Crystal & Space group & System & Theory & Remark & Result \\
\hline
wurtzite ZnO containing 16.7 at.% cadmium relative to total cations & - & stress-free, one quasi-random Zn40Cd8O48 cell & LDA & not checked against measurements & lattice constant a 3.247 Å; lattice constant c 5.227 Å \\
SiHF adsorbed on the Si/Ti termination of Ti5Si3(0001) & - & - & rev-vdW-DF2 & this method missed its lab check; the program warned about an electronic state & formation energy (against HF(g), SiH4(g) and H2(g)) -2.57 eV \\
thermal ALD of TiAl on Al-terminated γ-TiAl(110) using Ti(CH3)Cl3 followed by Al(C2H5)3 & - & doses: 10 Pa for 2 s then 100 Pa for 10 s, with 5 s purges & a mean-field microkinetic model on rev-vdW-DF2 (worse than guessing on published processes) & this model missed its lab check; growth from the precursor alone may be false; the model has no sink for the precursor's carbon, so any that stays limits growth; saturation is unsure, as dense layers rebuild the surface; growth, off the film's composition, with solid C favoured; the amount may depend on the film's assumed reach; the co-reactant alone keeps depositing its own metal; the precursor alone deposits more if its residues can form a compound & net Al growth per cycle (400 °C) 10 atoms/nm²; net Ti growth per cycle (400 °C) 1.4 atoms/nm² \\
bare NiAl(110) & - & N atom (bonded to 2 C and Hf; one of 2 alike) of intact adsorbed HfCp(NMe2)3, coverage 1.08 per nm² & r²SCAN on r²SCAN+rVV10 geometries & - & Bader charge of N (ground state) -1.29 e; range of the initial-state N 1s shifts over the like atoms (highest less lowest) 0.20 eV \\
monoclinic ZrO2 & P21/c & vacancy on O's site, fourfold O site, charge +2, no free-carrier scattering, averaged over directions & HSE06 (partly with r²SCAN force constants) + T-matrix and Boltzmann transport & the same calculation in r2SCAN missed its lab check on dopants that give free carriers; the defect's scattering is probably a little low; the host's anharmonic force constants fit less well than usual; a lower structure may have been missed; this charge state may not be the stable one & threshold defect concentration (lowering the lattice thermal conductivity at 300 K by 10%) 5.8e+19 cm⁻³ \\
gaseous ZnCl2(NH3)⁺ & - & doublet, cation of: amminedichlorozinc & ωB97X-D3(BJ) & - & zero-point energy 1.128 eV; lowest harmonic wavenumber 14 cm-1; highest harmonic wavenumber 3548 cm-1 \\
elementary step Al(CH3CH(CH3)O)I2* → CH3CH(CH3)O* + AlI2* on Al3Ti(110) with Al termination & - & - & RPBE//rev-vdW-DF2 & - & activation barrier from the adsorbed reactant 0.79 eV; energy of the transition state relative to the gas-phase reactant -0.75 eV \\
amorphous InGaO_x (In/Ga = 1/5) & - & O atom (bonded to 3 Ga; 2.64 Å from the defect) at an O vacancy holding one H (charge +1; as H on metal; the missing O was bonded to 3 Ga; nearest metals Ga at 1.9 Å, Ga at 2.1 Å, Ga at 2.3 Å, In at 3.0 Å and Ga at 3.4 Å) & LAK on r²SCAN geometries & such values missed their lab check; a learned potential made the glass & quadrupole coupling C_Q of ¹⁷O 5.82 MHz \\
pair of neutral As and Au atoms in vacuum & - & lowest electronic state found, relative to the separate atoms & scalar-relativistic PBE0 & not checked against measurements & interaction energy (1.4 Å apart) 31.03 eV; interaction energy (1.5 Å apart) 18.48 eV; interaction energy (1.6 Å apart) 10.45 eV; interaction energy (1.8 Å apart) 2.057 eV; interaction energy (2 Å apart) -1.173 eV; interaction energy (2.2 Å apart) -2.189 eV \\
Pt(111) whose terrace holds 3.7 O atoms per nm² & - & etch step *PtO + *O → PtO2(g) (the Pt is an adatom, and takes O from the terrace), 1.07 nm² cell & r²SCAN+rVV10 & its electronic state is in doubt & Bader charge of the reacting O atom at the transition state -0.72 e \\
amorphous In-Ga-Zn oxide (In:Ga:Zn = 2:1:2) & - & O atom (bonded to 2 In, 1 Ga and 1 Zn; 2.89 Å from the defect) at an O vacancy holding two H (charge +2; as one H on metal and a hydroxyl; the missing O was bonded to 3 In and 1 Ga; nearest metals Ga at 1.8 Å, In at 2.3 Å, In at 2.5 Å, In at 2.5 Å and Ga at 3.6 Å) & LAK on r²SCAN geometries & such values missed their lab check; a learned potential made the glass & quadrupole coupling C_Q of ¹⁷O 2.86 MHz \\
Sr-doped monoclinic Hf0.75Zr0.25O2 (P21/c) with Sr on 3.12% of cation sites and charge-compensating vacancies on 1.56% of O sites & - & stress-free, one quasi-random Hf23Zr8SrO63 cell & r²SCAN+rVV10 & not checked against measurements & Hill bulk modulus 179 GPa; Hill shear modulus 96 GPa \\